{"formula": "HfZrO4", "sg": "Pc", "case": "Ga on Hf's site next to Ti on Hf's site, polar orthorhombic phase, Hf and Zr in alternate (001) planes, charge 0, spin 1/2, about C1 symmetry, nucleus: Ti with 7 O at 1.85 to 2.38 Å, part of the defect, 1.85 Å from the atom with the most spin", "xc": "PBEsol on HSE06 geometries", "remark": "not checked against measurements; a lower, rearranged state exists; the sign means little, as η is near 1", "⁴⁷Ti quadrupolar coupling constant [MHz]": -41.3}
{"formula": "first intermediate in the aqueous cleavage of the Si-N bond of Si(OH)2F-NHSiH3 (a cluster model of silicon nitride) by HF2⁻ with NH4⁺", "case": "3 further explicit waters, etchant at 1 mol/L, its parts already together, associative path; at this point: adduct", "xc": "ωB97M-V/SMD//B3LYP-D4", "Si–N(leaving group) Wiberg bond index": 0.69, "IAO net charge q(Si) of the central atom [e]": 1.90, "IAO-derived partial atomic charge on the N being displaced [e]": -1.18}
{"formula": "low-density amorphous SiO2", "case": "reaction Si-O + NH3 → Si-NH2 + H-O of one molecule with one Si-O bond, in the activated complex for reaction at Si in 4-fold O coordination, cleaving a typical 1.63 Å bond to O that links 2 Si at an angle of 127°", "xc": "r2SCAN+rVV10", "remark": "the glass is a bond-switching model", "Bader atomic charge Q of the attacked silicon centre [e]": 3.21, "Bader charge q(O) of the leaving atom [e]": -1.52, "atoms-in-molecules (AIM) net charge of the molecule's nitrogen [e]": -1.55, "QTAIM charge of the transferred H atom [e]": 0.64}
{"formula": "amorphous In-Ga oxide (In:Ga = 1:1)", "case": "O atom (bonded to 2 In and 1 Ga; 2.96 Å from the defect) at an O vacancy (charge +2; the missing O was bonded to 3 In and 1 Ga; nearest metals In at 2.4 Å, In at 2.5 Å, Ga at 2.7 Å, In at 2.7 Å and Ga at 3.2 Å)", "xc": "r²SCAN", "remark": "not checked against measurements; a learned potential made the glass; the structure isn't a minimum in HSE06; without the cell's charged background, about 0.2 eV higher per unit of positive charge; with the core hole its sign may differ", "O 1s binding energy shift without final-state effects, relative to the O average in the defect-free film [eV]": -0.21, "O 1s binding energy shift in the initial-state approximation, relative to the same atom without the defect [eV]": -0.04}
{"formula": "the reaction cyclo[C(O)CH2CH2CHCHCH2CH2CH]* → cyclo[C(O)CH2CH2CCHCH2CH2CH]* + H* on Pt(111)", "xc": "RPBE//rev-vdW-DF2", "remark": "not checked against measurements", "ΔE of reaction with adsorbates at infinite separation [eV]": 0.16}
{"formula": "(10-14) NiCl2 surface", "case": "ligand transfer Cl* + Sn(acac)2 → acac* + SnCl(acac), which hands acac to a top Ni atom (originally bonded to 5 Cl), surface unit cell of 1.44 nm²", "xc": "r2SCAN+rVV10", "remark": "not checked against measurements; crowded by its periodic images", "adsorption energy before reaction (negative if bound) [eV]": -1.56}
{"formula": "self-trapped holes (a peroxide at charge +2) in amorphous InGaZnO4 of low density (5.53 g/cm³)", "case": "on atoms within a few Å of an O site at the top of the valence band, originally bonded to Ga at 1.95 Å, Zn at 1.97 Å, Zn at 2.04 Å, Zn at 2.08 Å", "xc": "HSE", "remark": "a learned potential made the glass; not checked against measurements, and a related check on crystals missed; a single hole may be bound too weakly; one site in one model; includes a lasting rearrangement of the glass; a lower form of another sort isn't counted", "E_c − ε(2+/1+) [eV]": 0.48, "E_c − ε(1+/0) [eV]": 2.13, "ε(2+/1+) − E_v [eV]": 1.91, "ε(1+/0) − E_v [eV]": 0.26}
{"formula": "tetragonal rutile SnO2", "case": "Zn–vacancy complex (Zn(Sn)–Vac(O)), charge +1, spin 1/2, about Cs symmetry, nucleus: Sn with 6 O at 2.06 to 2.08 Å, 4.82 Å from the atom with the most spin, mean of 2 alike", "xc": "r2SCAN on HSE06 geometries", "site spin magnetisation (Voronoi-cell integration) [electrons]": 0.000}
{"formula": "gas-phase oxygen transfer Cu(acac) + N2O → CuO(acac) + N2", "case": "acac: acetylacetonate", "xc": "transition-state theory with Eckart tunneling on ωB97M-V//ωB97X-D3(BJ)", "remark": "this method missed its lab check on rates; needs a change of spin, so may be far slower; a path in another spin may be far faster; a far lower saddle may exist", "log10 of the high-pressure-limit rate constant (cm³ molecule⁻¹ s⁻¹) for the triplet pathway at 100 °C": -32.0, "log10 of the high-pressure-limit rate constant (cm³ molecule⁻¹ s⁻¹) for the triplet pathway at 200 °C": -28.0, "log10 of the high-pressure-limit rate constant (cm³ molecule⁻¹ s⁻¹) for the triplet pathway at 300 °C": -25.4, "log10 of the high-pressure-limit rate constant (cm³ molecule⁻¹ s⁻¹) for the triplet pathway at 400 °C": -23.6}
{"formula": "Ru", "sg": "P63/mmc", "case": "adsorbed atomic Si on the (0001) surface, unreconstructed, with the B step (close-packed, with a triangular microfacet), on the vicinal (01-19) surface with terraces 10.5 Å wide on average, between A and B steps in turn, one Si per 8.1 Å of step, with Si at the step, in an hcp hollow, bonded to 1 Ru of the step's edge and 2 Ru of the terrace", "xc": "GGA-PBEsol", "remark": "not checked against measurements; on a coarse k-mesh; may be a saddle", "E − E(most stable step site) [eV]": 0.99}
{"formula": "reaction Hf(cyclo[CCHCHCHCH])(NH)Cl* → Hf(cyclo[CCHCHCHCH])(NH)* + Cl* on Hf/N-terminated HfN(100)", "xc": "optB88-vdW//rev-vdW-DF2", "remark": "the same calculation in rev-vdW-DF2 missed its lab check", "transition-state energy relative to the adsorbed reactant [eV]": 0.93}
{"formula": "H3PO4-assisted hydrolysis of the Si–O bond in Si(OH)2F-OH in water", "case": "3 added explicit waters, c(etchant) = 1 mol/L, along the associative path", "xc": "LC-ωPBE-D3(BJ)/SMD//B3LYP-D4", "remark": "this method missed its lab check", "ΔG of the reactant complex vs. separated reactants (25 °C) [kJ/mol]": 16.8, "Gibbs free energy of the first transition state (Si-O bond formation) relative to the separated reactants at 25 °C [kJ/mol]": 36.8, "G(first intermediate, adduct) − G(separated reactants) at 25 °C [kJ/mol]": 31.5, "Gibbs free energy change from the separated reactants to the second intermediate, an adduct, at 25 °C [kJ/mol]": 46.6, "TS3 free energy referenced to the free reactants (H transfer, 25 °C) [kJ/mol]": 51.2, "Gibbs free energy of the third intermediate (adduct) relative to the separated reactants at 25 °C [kJ/mol]": 34.3}
{"formula": "Sn substituted at Cu sites of the θ-CuAl2(001)/TiN(001) coincidence interface, Al-terminated on the θ-CuAl2 side", "case": "areal solute density 1/0.72 nm⁻², commensurate 1:4 surface cells, θ = 0°, ε(TiN) = 0.3%, 0.3%", "xc": "r²SCAN", "remark": "this method missed its lab check; an idealized interface, with no sites tried inside the TiN", "effect of solute on work of separation, per solute atom, Rice-Wang (positive = cohesion-enhancing, negative = embrittling), CuAl2-side fracture surface carrying the solute [eV]": -1.56, "solute effect on work of separation, ΔW_sep per unit area, solute on the CuAl2 cleavage surface [J/m^2]": -0.35}
{"formula": "indium zinc oxide (amorphous, 1 In per 5 Zn)", "case": "Zn atom (bonded to 4 O; 3.90 Å from the defect) at an O vacancy (charge 0; the missing O was bonded to 4 Zn; nearest metals Zn at 1.7 Å, Zn at 1.8 Å, Zn at 1.9 Å, Zn at 2.1 Å and Zn at 3.2 Å)", "xc": "LAK on r2SCAN geometries", "remark": "such values missed their lab check; a learned potential made the glass; it may ionize in a larger cell; the sign means little, as η is near 1", "C_Q (e²qQ/h) of ⁶⁷Zn [MHz]": 11.8}
{"formula": "cubic ordered Mg0.125Zn0.875Se", "sg": "F-43m, No. 216", "case": "Ru at the Mg position, atomically ordered alloy", "xc": "r²SCAN", "remark": "this charge state isn't settled", "d_NN(Ru–Se) at q = 0 [Å]": 2.52, "displacement of Ru from the lattice site in charge state 0 [Å]": 0.01}
{"formula": "an adlayer of C2H5 on Al-terminated Ni2Al3(10-11)", "case": "1.21 nm² cell", "xc": "optB88-vdW//rev-vdW-DF2", "remark": "not checked against measurements; a forced packing, past saturation", "mean energy of formation per adsorbate from CH4(g) and H2(g) at 9.1 per nm² [eV]": 1.35, "mean energy of formation per adsorbate from CH4(g) and H2(g) at 9.9 per nm² [eV]": 1.60}